Simulation summary

Q: What does r2SCAN give for Fe2RhSc8 [No. 12]?
A: The states at the Fermi level per eV per atom of its element (Sc 3d) is 0.67, the states at the Fermi level per eV per atom of its element (Fe 3d) is 0.46 and the states at the Fermi level per eV per atom of its element (Rh 4d) is 0.11.

Task: estimate the r2SCAN result for Tm3Ni7B2 [P63/mmc].
Answer: states at the Fermi level per eV per atom of its element (Tm 5d) 0.41, states at the Fermi level per eV per atom of its element (Ni 3d) 0.40 and states at the Fermi level per eV per atom of its element (B 2p) 0.29

Task: estimate the r2SCAN result for B4Ca2Ru5 [No. 69].
Answer: states at the Fermi level per eV per atom of its element (Ca 3d) 0.16, states at the Fermi level per eV per atom of its element (Ru 4d) 0.89 and states at the Fermi level per eV per atom of its element (B 2p) 0.17

Task: estimate the r2SCAN result for Nb6TaW [No. 123].
Answer: states at the Fermi level per eV per atom of its element (Ta 5d) 1.15, states at the Fermi level per eV per atom of its element (Nb 4d) 1.05 and states at the Fermi level per eV per atom of its element (W 5d) 0.79

Task: estimate the r²SCAN+rVV10 result for AgSn3Te4 [No. 13].
Answer: states at the Fermi level per eV per atom of its element (Ag 4d) 0.13, states at the Fermi level per eV per atom of its element (Sn 5s) 0.23, states at the Fermi level per eV per atom of its element (Sn 5p) 0.14, states at the Fermi level per eV per atom of its element (Te 5s) 0.015 and states at the Fermi level per eV per atom of its element (Te 5p) 0.50

Task: estimate the r²SCAN+rVV10 result for Br8CsHgPb2 [No. 2].
Answer: states at the Fermi level per eV per atom of its element (Pb 6s) 0.001, states at the Fermi level per eV per atom of its element (Pb 6p) 0.003, states at the Fermi level per eV per atom of its element (Hg 5d) 0.001 and states at the Fermi level per eV per atom of its element (Br 4p) 0.059

Task: estimate the r2SCAN result for Ag14AuGa [No. 38].
Answer: states at the Fermi level per eV per atom of its element (Ag 4d) 0.038, states at the Fermi level per eV per atom of its element (Au 5d) 0.068, states at the Fermi level per eV per atom of its element (Ga 4s) 0.090 and states at the Fermi level per eV per atom of its element (Ga 4p) 0.51

Q: What does r2SCAN give for Co2Hf5Ir [No. 140]?
A: The states at the Fermi level per eV per atom of its element (Hf 5d) is 0.74, the states at the Fermi level per eV per atom of its element (Co 3d) is 0.62 and the states at the Fermi level per eV per atom of its element (Ir 5d) is 0.21.